A substitutional platinum impurity at the silicon site in 4H-silicon carbide in P6₃mc (4H polytype, hexagonal (h) Si site, charge +2, no free-carrier scattering, 1e20 defects/cm³) was studied in HSE06 (partly with r2SCAN force constants) + T-matrix and Boltzmann transport (remark: the same calculation in r2SCAN missed its lab check on dopants that give free carriers; the defect's scattering is probably a little low; from a small supercell, whose images affect the defect strongly), where its lattice thermal conductivity at 300 K (perpendicular to c) equals 147 W/(m K) and its lattice thermal conductivity at 300 K (along c) equals 129 W/(m K).
An O atom (bonded to 1 Si at 1.61 Å and 2 La at 2.37 to 2.44 Å; 0.2 Å into the amorphous HfO2 from the SiO2/HfO2 interface nearest the channel's upper face) in a stack of HfO₂/SiO₂ doped with La on (001)-oriented Si was studied in r2SCAN ΔSCF on HSE06 geometries (remark: atoms' shifts narrowly missed their lab check; one small model of the interface; includes this model's interface dipole), where its core-level O 1s binding-energy shift (relative to the mean line inside the amorphous SiO2 on the channel's upper face) equals -1.70 eV.
One CH4 molecule in amorphous SiO2 of ordinary density, built by bond switching (at one cell's lowest site, centred 3.07 Å from the nearest atom of the undisturbed glass, closest contact H to O 2.56 Å) was studied in rev-vdW-DF2 on r2SCAN+rVV10 geometries (remark: not checked against measurements; the glass is a bond-switching model), where its solution energy (from the free gas, negative if bound) equals -0.26 eV.
Within r²SCAN, a complex of one oxygen vacancy and added NH near the boundary between an amorphous SiO₂ film and the underlying amorphous InGaZnO₄ (atomistic model 2) (1.3 Å into the amorphous InGaZnO4 from interface 2) (remark: one site in one model; the glass itself may hold the carrier; includes a wider rearrangement of the stack; an unsure charge correction; its depth differs with its charge; the same calculation in HSE06 missed its lab check) is found to have a transition level above valence band of amorphous InGaZnO4 (+3/+2) of 0.23 eV.
an α-In2Se3-type monolayer of In2Se3 (in a form that is polar, but stacked as AbBaC, on its own relaxed lattice) was studied in r2SCAN+rVV10 (remark: not checked against measurements), where its energy relative to the polar form equals 7.01 meV per 5-atom cell.
Within r2SCAN + transition-state theory, V_O defect in amorphous In-Ga oxide, In/Ga = 1/5 (mean over samples) (remark: a learned potential made the glass; not checked against measurements) is found to have an activation energy of the defect's diffusivity (charge +2, 100 to 400 °C) of 1.51 eV.
Within HSE, an O vacancy (charge +1; the missing O was bonded to 1 In and 3 Ga; nearest metals Ga at 1.8 Å, Ga at 1.8 Å, Ga at 2.3 Å, In at 2.8 Å and Ga at 3.1 Å) in amorphous ternary oxide containing indium and gallium in a mole ratio of 1 to 2 (remark: not checked against measurements; a learned potential made the glass) is found to have an energy relative to the mean of the two neighbouring charge states (positive if this form is never stable) of 1.08 eV.
Within ωB97M-V/SMD//B3LYP-D4 with 12 explicit outer waters, the aqueous equilibrium [AsO2(HO2)(OH)]⁻ + H2O2 ⇌ [AsO2(HO2)2]⁻ + H2O (ligand, in any protonation state: peroxide) (remark: not checked against measurements, and ωB97M-V/SMD's mean absolute error on binding constants is 1.8 log units) is found to have a log10 of the equilibrium constant at 25 °C of -2.2 and a standard Gibbs energy of reaction at 25 °C of 12.7 kJ/mol.
A substitutional osmium impurity at the indium site in bixbyite indium(III) oxide (in its lowest form at each charge) was studied in DD-r2SCAN (remark: the supercell may bias an open shell's anisotropy; not checked against measurements), where its slope of the formation energy with tensile biaxial strain in the (001) plane (charge +1, Fermi level at the valence band top, minimum over orientations) equals 36 meV/%, its slope of the formation energy with tensile biaxial strain in the (001) plane (charge +1, Fermi level at the valence band top, maximum over orientations) equals 67 meV/%, its slope of the formation energy with tensile strain under uniaxial stress along [110] (charge +1, Fermi level at the valence band top, minimum over orientations) equals 4 meV/% and its slope of the formation energy with tensile strain under uniaxial stress along [110] (charge +1, Fermi level at the valence band top, maximum over orientations) equals 25 meV/%.
Within DD-PBE0 on HSE06 geometries, an oxygen monovacancy in wurtzite zinc(II) oxide (charge +1, spin 1/2, about C3v symmetry, nucleus: Zn with 4 O at 1.96 to 1.97 Å, 3.25 Å from the atom with the most spin) (remark: this charge is never the stable one; the isotropic part lacks core polarization) is found to have an isotropic ⁶⁷Zn hyperfine coupling a of -4.59 MHz and an axial ⁶⁷Zn hyperfine coupling b (A∥ = a + 2b) of 0.10 MHz.
Within r2SCAN ΔSCF on r2SCAN+rVV10 geometries, a Cl atom (in Cl5Si2; bonded to Si, and to Al of the surface; Cl-Si 2.20 Å, Cl-surface Al 2.51 Å; one of 2 alike) of reacted Si2Cl6 (split into Cl5Si2 (on Al and O) and Cl (on Al)) on bare α-Al2O3(0001) (coverage 0.73 per nm²) (remark: its lab check passed, but had no case like this; other products may be lower) is found to have a core-level Cl 2p3/2 binding energy (from the vacuum level of the adsorbate-free surface, calibrated to one measured line) of 204.35 eV.
Within r2SCAN with semicore states, an In atom (bonded to 6 O at 2.02 to 2.41 Å) in amorphous ternary oxide containing indium and zinc in a mole ratio of 1 to 1 (defect-free, quenched sample 4) (remark: such values missed their lab check, which had only other elements; a learned potential made the glass) is found to have a quadrupole coupling C_Q of ¹¹⁵In of -354 MHz.
Within B2GP-PLYP-D3(BJ)//ωB97X-D3(BJ), fragmentation of the vapor-phase pyridine complex SiH₂(C5H5N) on electron capture into H⁻ and SiH(C5H5N) (py: pyridine) (remark: not checked against measurements) is found to have a thermochemical threshold energy at 0 K of 2.57 eV.
Chemical (antisite) disorder in tetragonal Ru₂Al₃ in I4/mmm (long-range order parameter 0.00, where 1 is ordered and 0 random) was studied in r2SCAN on PBEsol geometries (remark: run without spin, though such a defect may be magnetic; the lattice partly rebuilt itself on relaxing; a cell changed shape, which a film might not allow), where its density of states at the Fermi level equals 0.50 states/(eV atom) and its energy above the perfect crystal equals 0.358 eV/atom.
Within r2SCAN+rVV10, rutile TiO2 with 1 Sr for Ti and 1 O vacancy in 16 formula units (lowest arrangement found, stress-free, space group Cm) (remark: not checked against measurements; the rutile cell is partly reconstructed; the rutile cell can't hold a distortion that may lower it) is found to have a mean bond length of Ti of 1.938 Å, a shortest bond of Ti of 1.740 Å, an effective coordination number of Ti of 5.5, a largest displacement of Ti from its ideal site of 0.45 Å, a mean bond length of Sr of 2.382 Å and a shortest bond of Sr of 2.282 Å.
the surface reaction MoO(OH)Cl₂(ads) → Mo(OH)Cl₂(ads) + O(ads) on the Mo/N-terminated (001) plane of β-Mo₂N was studied in optB88-vdW//rev-vdW-DF2 (remark: the same calculation in rev-vdW-DF2 missed its lab check; the program warned about an electronic state), where its activation barrier from the adsorbed reactant equals 1.60 eV.
The reaction Ru(dmbd)(CO)3 → C9H9O3Ru* + H* (by C-H scission, on the surface's metal atoms; Ru(dmbd)(CO)3 = tricarbonyl(2,3-dimethylbutadiene)ruthenium) on Mo(110)-(2×1)-O (0.5 ML, threefold hollow sites) (1.12 nm² cell, gas at 10 Pa) was studied in transition-state theory on optB88-vdW//r2SCAN+rVV10 (remark: r2SCAN+rVV10 missed its lab check on sticking probabilities; includes a rearrangement of the surface; with estimated vibrations), where its Arrhenius activation energy of the reaction from the adsorbed state (250 °C) equals 1.79 eV and its log10 of the rate constant of the reaction from the adsorbed state in s⁻¹ (250 °C) equals -4.0.
The reaction C5H13O3Si* + H2O → C5H14O3Si + OH* at a full inhibitor layer of trimethoxy(propyl)silane (bound by Si(nPr)(OMe)3 + H* → SiC5H13O2* + CH4O; 2.5 per nm²) on a-HfO₂ slab with 6.7 surface OH per nm² (1.19 nm² cell, gas at 10 Pa) was studied in transition-state theory on ωB97M-V//r2SCAN+rVV10 (remark: r2SCAN+rVV10 missed its lab check on layers' densities and losses; one patch of a glass that a learned potential made), where its Arrhenius activation energy of the reaction from the adsorbed state (250 °C) equals 0.88 eV, its log10 of the rate constant of the reaction from the adsorbed state in s⁻¹ (250 °C) equals 3.4, its log10 of the reverse rate constant in s⁻¹ (250 °C) equals 10.2, its Arrhenius activation energy of desorption of the gaseous product (250 °C) equals 0.90 eV, its log10 of the rate constant of desorption of the gaseous product in s⁻¹ (250 °C) equals 12.5 and its log10 of the reaction probability per collision (250 °C) equals -6.9.
Within r2SCAN on r2SCAN+rVV10 geometries, one NO molecule in hydrogenated amorphous silicon nitride (SiN:H) with 20% H (modelled as Si44N62H26) (at one cell's bottleneck, in a ring of 9 Si and 9 N atoms, centred 1.69 Å from the nearest atom of the undisturbed glass, closest contact O to H 1.93 Å) (remark: not checked against measurements; the glass is a bond-switching model; the search can miss sites where the gas takes an electron or reacts; for the intact gas, which may also react with the glass) is found to have a barrier to permeation (highest point of the easiest path through the glass, relative to the free gas) of 0.79 eV.
the electron-induced loss of a singly charged hydrogen cation from gas-phase C₂F₅CH₂OH leaving neutral CF₃CF₂CH₂O and 2 free electrons (parent molecule: 2,2,3,3,3-pentafluoro-1-propanol) was studied in ωB97M-V//ωB97X-D3(BJ), where its thermochemical threshold energy at 0 K equals 17.92 eV.
Within r2SCAN+rVV10, a Si atom (bonded to 3 C and Cl) of intact adsorbed SiMe3Cl on beta-Si₃N₄ (0001) (clean surface) (coverage 0.67 per nm²) (remark: the surface is metastable, as it has a lower form; at best metastable, as a reacted form is lower) is found to have a shortest bond length Si-C of 1.85 Å, a longest bond length Si-C of 1.86 Å, a bond length Si-Cl of 2.23 Å and a height above the adsorbate-free surface's top heavy atom of 2.7 Å.
Within RPBE on r2SCAN+rVV10 geometries, one Fe atom on free-standing monolayer h-BN with a single N vacancy (remark: the same calculation in r2SCAN+rVV10 missed its lab check) is found to have a binding energy (at its deepest site, against the free atom, positive if bound) of 3.50 eV, an energy relative to the free atom (at the transition state for passing through) of -0.32 eV, an energy relative to an adatom on the pristine sheet (at its deepest site) of -3.65 eV and an energy relative to an adatom on the pristine sheet (at the transition state for passing through) of -0.47 eV.
Within HSE, an O vacancy with added 2 H near the interface of SiO2 on the polar faces of 4H-SiC (0.9 Å into the amorphous SiO2 from interface 1, the Si face, (0001), of 4H-SiC against SiO2) (remark: one site in one model; shallow levels aren't counted; the passivant doesn't stay bonded at the defect) is found to have a stable charge with the Fermi level at the VBM of 4H-SiC of 2 e and a stable charge with the Fermi level at the CBM of 4H-SiC of 0.00 e.
An In atom (neighbours O at 2.09, 2.13 and 2.15 Å; H at 2.02 Å; nearest metal Zn at 2.96 Å; 1.73 Å from the defect) with the most spin in its sphere at an O vacancy holding one H (charge 0; as H on metal; the missing O was bonded to 3 In; nearest metals In at 1.7 Å, Zn at 2.4 Å, In at 2.5 Å, Zn at 2.5 Å and Zn at 3.2 Å) in amorphous In-Zn oxide (In:Zn = 2:1) was studied in LAK on r2SCAN geometries (remark: not checked against measurements; a learned potential made the glass; the structure isn't a minimum in HSE06; it may ionize in a larger cell; the isotropic part lacks core polarization; this form is never the stable one in HSE06), where its isotropic ¹¹⁵In hyperfine coupling equals 3583 MHz, its principal ¹¹⁵In hyperfine value (smallest in size) equals 3464 MHz, its principal ¹¹⁵In hyperfine value (middle in size) equals 3472 MHz and its principal ¹¹⁵In hyperfine value (largest in size) equals 3813 MHz.
Within ωB97M-V//ωB97X-D3(BJ), the gas-phase reaction Ru(C2H5)Cp(CO) + HOSiH2OSiH2OH → RuH(OSiH2OSiH2OH)(C2H5)Cp(CO) (second reactant: a molecular model of a pair of neighbouring silanols; surface modeled: silica) (remark: not checked against measurements; a species has a lower, rearranged form) is found to have a reaction enthalpy at 298 K of 22.5 kJ/mol, a Gibbs energy of reaction at 100 °C and 1 bar of 102.2 kJ/mol, a Gibbs energy of reaction at 200 °C and 1 bar of 124.0 kJ/mol, a Gibbs energy of reaction at 300 °C and 1 bar of 145.8 kJ/mol and a Gibbs energy of reaction at 400 °C and 1 bar of 167.6 kJ/mol.
Within RPBE at r2SCAN's lattice, F on O's site next to N on O's site in HfZrO4 in Pc (polar orthorhombic phase, Hf and Zr in alternate (001) planes, charge +2, at a 3-fold site of O, C1 symmetry, local vibrational mode: the only one) (remark: its lab check passed, but had no case like this; the structure may be metastable in r2SCAN; may lie within the host's longitudinal optical band) is found to have a harmonic wavenumber of 782 cm-1.
Within RPBE on rescaled r2SCAN geometries, a freestanding 4.12 nm thick membrane with (0001) surface orientation, made of hexagonal tungsten carbide in P6̄m2 (29 atomic layers, both faces W-terminated, 300 K, current along [1-100]) (remark: not checked against measurements) is found to have a ballistic conductance per width of 16.3 G₀/nm, a ballistic conductance per cross-sectional area of 0.304 ×10¹⁵ S/m², a ratio to the bulk's ballistic conductance per area of 1.11 and a ratio to the bulk's conductivity (at the same constant relaxation time) of 1.09.
the reaction CH2N(CH2)CHC* → CH2N(CH)CHC* + H* on Ni-terminated δ-Ni2Si(100) (axes b < a < c) was studied in harmonic transition-state theory on rev-vdW-DF2 (remark: this method missed its lab check on barriers), where its log10 of the forward rate constant in s⁻¹ (200 °C) equals 6.0, its log10 of the forward rate constant in s⁻¹ (300 °C) equals 7.2, its log10 of the forward rate constant in s⁻¹ (400 °C) equals 8.1 and its log10 of the backward rate constant in s⁻¹ (300 °C, per site at unit coverages) equals 10.5.
Bis(ethylcyclopentadienyl)ruthenium adsorbed on a full inhibitor layer of benzenethiol (bound by PhSH → C6H5* + S* + ½ H2; 1.9 per nm²) on clean Ru(0001) (1.57 nm² cell) was studied in transition-state theory on r2SCAN+rVV10 (remark: not checked against measurements; with estimated vibrations), where its Arrhenius activation energy of molecular desorption (250 °C) equals 0.80 eV, its log10 of the prefactor of molecular desorption in s⁻¹ (250 °C) equals 18.2, its log10 of the rate constant of molecular desorption in s⁻¹ (150 °C) equals 8.7, its log10 of the rate constant of molecular desorption in s⁻¹ (250 °C) equals 10.5 and its log10 of the rate constant of molecular desorption in s⁻¹ (350 °C) equals 11.7.
Within PBE0-D3(BJ), the gas-phase reaction CF2CCHC(CF2)OH → CF2CCC(CF2)OH + H (remark: not checked against measurements) is found to have a reaction enthalpy at 298 K of 364.0 kJ/mol and a reaction entropy at 298 K and 1 bar of 138 J/(mol K).
Within r2SCAN+rVV10//rev-vdW-DF2, the reaction Cu(acac)2* → Cu(acac)* + acac* on Al-terminated θ-CuAl2(001) precovered with 15.9 Al per nm² (1.83 nm² cell, acac: acetylacetonate) (remark: the same calculation in rev-vdW-DF2 missed its lab check on clean surfaces' barriers; the saddle is mainly another motion than the bond's breaking) is found to have an energy of the transition state relative to the gas-phase reactant of -4.34 eV.
CH₃C(O)OOH + SiF₃(GeH₃) → CH₃COOH + SiF₃(OGeH₃) (in water) (undissociated molecules at 1 mol/L in pure water, no explicit solvent) was studied in r2SCAN-D4/SMD//B3LYP-D4 (remark: checked against only a few measurements), where its Gibbs energy of reaction at 25 °C equals -455.8 kJ/mol.